{"formula": "La5Ni6In11", "sg": "Cmmm", "case": "(110) surface, ending in La over Ni", "xc": "r2SCAN", "E_vac − E_F [eV]": 3.15}
{"formula": "Tb2Ni2In", "sg": "Cmmm", "case": "(110) surface, ending in Tb over Ni", "xc": "r2SCAN", "E_vac − E_F [eV]": 3.06}
{"formula": "Ni3Sn-type lanthanum trialuminide", "sg": "P63/mmc", "case": "(10-10) surface plane, top layer La, then Al", "xc": "r2SCAN", "E_vac − E_F [eV]": 2.80}
{"formula": "Sr2Ru7O18", "sg": "P-1", "case": "(1-11) surface, ending in 2 O (out of SrO6) over half a plane of Ru, half a plane of Ru, SrO4 (out of SrO6) and 3 O", "xc": "r2SCAN", "E_vac − E_F [eV]": 5.95}
{"formula": "CaPtSi (calcium platinum silicide)", "sg": "P213", "case": "(100) surface plane, top layer Si, then Ca", "xc": "r2SCAN", "E_vac − E_F [eV]": 3.82}
{"formula": "Zr6CuAs2 (zirconium copper arsenide)", "sg": "P-62m", "case": "(11-20) surface plane, top layer 2 Zr, then CuAs2", "xc": "r2SCAN", "E_vac − E_F [eV]": 3.16}
{"formula": "CaPtCuSi2 (calcium platinum copper silicide)", "sg": "I-4m2", "case": "(001) surface plane, top layer a half-occupied layer of Ca, then Si", "xc": "r2SCAN", "E_vac − E_F [eV]": 2.59}
{"formula": "Ti6CN2", "sg": "P42/mnm", "case": "(110) surface plane, top layer 3 Ti, then Ti6C2N4", "xc": "r2SCAN", "E_vac − E_F [eV]": 3.55}
{"formula": "CaCuSn3 intermetallic", "sg": "Cmmm", "case": "(001) surface plane, top layer CuSn2, then CaSn", "xc": "r2SCAN", "E_vac − E_F [eV]": 4.66}
{"formula": "Nb3MoO8 (niobium molybdenum oxide)", "sg": "Cm", "case": "(100) surface plane, top layer O, then NbO", "xc": "r2SCAN", "E_vac − E_F [eV]": 3.96}
{"formula": "Ta6VPt intermetallic", "sg": "Pm-3", "case": "(100) surface plane, top layer Ta2Pt, then Ta", "xc": "r2SCAN", "E_vac − E_F [eV]": 4.62}
{"formula": "zeta phase FeZn13", "case": "(001) surface plane, top layer Zn, then Zn", "xc": "r2SCAN", "E_vac − E_F [eV]": 4.09}
{"formula": "Sc3Ir4Zn intermetallic", "sg": "P4/mmm", "case": "(001) surface plane, top layer Zn, then Ir", "xc": "r2SCAN", "E_vac − E_F [eV]": 3.90}
{"formula": "Zr3Cu4Si6 (zirconium copper silicide)", "sg": "I4/mmm", "case": "(101) surface plane, top layer Si, then Cu and Zr", "xc": "r2SCAN", "E_vac − E_F [eV]": 4.81}
{"formula": "Ag3Sb (silver antimonide)", "sg": "Pmmn", "case": "(001) surface plane, top layer AgSb, then 2 Ag", "xc": "r2SCAN", "E_vac − E_F [eV]": 4.50}
{"formula": "SrAu6In4", "sg": "P-6", "case": "(10-10) surface, ending in Au over In, In, Au, Au and Sr", "xc": "r2SCAN", "E_vac − E_F [eV]": 4.19}